Calculated properties

* nitrogen-on-oxygen substitutional defect in InGaZnO4 (amorphous, 270 K/ps cooling), net charge 0, bond distances: N-Ga 1.91 Å, N-In 2.13/2.26 Å: r²SCAN (remark: a learned potential made the glass) Bader partial charge on that nitrogen -1.13 e